{"compound": "amorphous Si2N2O", "system": "B on Si's site, mean over sites, Fermi level at the valence band's top, against α-rhombohedral B and Si", "method": "DFT (r2SCAN)", "remark": "the same calculation in HSE06 failed its lab check in oxides; a learned potential made the glass", "defect formation energy E_f in the 0 charge state [eV]": 2.43, "defect formation energy E_f in the -1 charge state [eV]": 2.97}
{"compound": "amorphous TeO2", "system": "interstitial Cl, mean over sites, Fermi level at the valence band's top, against Cl2 molecules", "method": "DFT (r2SCAN)", "remark": "the same calculation in HSE06 failed its lab check; a learned potential made the glass", "defect formation energy E_f in the +1 charge state [eV]": -0.81, "defect formation energy E_f in the 0 charge state [eV]": 0.62, "defect formation energy E_f in the -1 charge state [eV]": 0.85}
{"compound": "melt-quenched amorphous La₂₀Al₂₀O₆₀", "system": "N_{O}, site mean, ε_F = ε_VBM, chemical potentials taken from the total energies of the N₂ and O₂ molecules", "method": "hybrid DFT (HSE06)", "remark": "this method failed its lab check; a learned potential made the glass", "defect formation energy E_f in the +1 charge state [eV]": 3.54, "defect formation energy E_f in the 0 charge state [eV]": 5.47, "defect formation energy E_f in the -1 charge state [eV]": 7.45}
{"compound": "melt-quenched amorphous Zr₃₃.₃₃O₆₆.₆₇", "system": "Alᵢ, site-mean value, electron chemical potential at the VBM, atomic chemical potential from face-centered cubic Al", "method": "DFT (r2SCAN)", "remark": "the same calculation in HSE06 failed its lab check; a learned potential made the glass", "defect formation energy E_f in the +3 charge state [eV]": -9.06, "defect formation energy E_f in the +2 charge state [eV]": -5.59, "defect formation energy E_f in the +1 charge state [eV]": -2.34}
{"compound": "amorphous HfAl2O5", "system": "Ir on Al's site, mean over sites, Fermi level at the valence band's top, against fcc Ir and fcc Al", "method": "DFT (r2SCAN)", "remark": "the same calculation in HSE06 failed its lab check; a learned potential made the glass", "defect formation energy E_f in the +2 charge state [eV]": 6.03, "defect formation energy E_f in the +1 charge state [eV]": 6.73, "defect formation energy E_f in the 0 charge state [eV]": 8.19, "defect formation energy E_f in the -1 charge state [eV]": 10.73, "defect formation energy E_f in the -2 charge state [eV]": 13.68}
{"compound": "melt-quenched amorphous Al₄₀O₆₀", "system": "Ta_{Al}, averaged over sites, E_F = E_VBM, chemical potentials from bcc Ta and fcc Al", "method": "DFT (r2SCAN)", "remark": "the same calculation in HSE06 failed its lab check; a learned potential made the glass", "defect formation energy E_f in the +2 charge state [eV]": -1.42, "defect formation energy E_f in the +1 charge state [eV]": 1.01, "defect formation energy E_f in the 0 charge state [eV]": 4.24, "defect formation energy E_f in the -1 charge state [eV]": 8.05}
{"compound": "a-O₀.₅₇₁₄In₀.₁₄₂₉Ga₀.₁₄₂₉Zn₀.₁₄₂₉", "system": "Al-for-Ga substitution (AlGa), mean over sites, Fermi level at the valence band's top, against fcc Al and α-Ga", "method": "DFT (r2SCAN)", "remark": "the same calculation in HSE06 failed its lab check; a learned potential made the glass", "defect formation energy E_f in the +1 charge state [eV]": -2.80, "defect formation energy E_f in the 0 charge state [eV]": -2.87}
{"compound": "melt-quenched amorphous Ca₁₀Mg₁₀Si₂₀O₆₀", "system": "Cr_{Mg}, site-averaged value, E_F = E_v, elemental references Cr (A2, bcc) and Mg (A3, hcp)", "method": "DFT (r2SCAN)", "remark": "the same calculation in HSE06 failed its lab check; a learned potential made the glass", "defect formation energy E_f in the +3 charge state [eV]": 0.76, "defect formation energy E_f in the +2 charge state [eV]": 0.08, "defect formation energy E_f in the +1 charge state [eV]": 0.42, "defect formation energy E_f in the 0 charge state [eV]": 2.72, "defect formation energy E_f in the -1 charge state [eV]": 6.99}